DFT results

Q: What does BEEF-vdW give for Y2Si2Se7 (space group No. 12)?
A: The hole effective mass (harmonic mean over directions) is 0.542 m_e.

Task: estimate the HSE06 result for K2PtP2 (space group No. 63) (remark: doubtful).
Answer: hole effective mass (harmonic mean over directions) 0.496 m_e

Task: estimate the PBEsol result for GaAl6BN8 (space group No. 216) (remark: doubtful).
Answer: hole effective mass (harmonic mean over directions) 0.648 m_e

Task: estimate the PBEsol result for BaSrB2O5 (space group No. 1) (remark: doubtful).
Answer: hole effective mass (harmonic mean over directions) 3.310 m_e

Task: estimate the r2SCAN result for InGa2AlSb4 (space group No. 82).
Answer: hole effective mass (harmonic mean over directions) 0.097 m_e

Task: estimate the mBJ result for CaAuO2 (space group No. 12).
Answer: hole effective mass (harmonic mean over directions) 0.751 m_e

Task: estimate the SG4 result for LiCuS (space group No. 216).
Answer: hole effective mass (harmonic mean over directions) 0.440 m_e, modulus of rigidity (Hill average) 44.95 GPa, E_VRH 113.0 GPa, elastic constant C11 126.7 GPa and elastic constant C12 52.91 GPa

Task: estimate the PBEsol result for Mg3CdO4 (space group Cmmm) (remark: doubtful).
Answer: hole effective mass (harmonic mean over directions) 1.351 m_e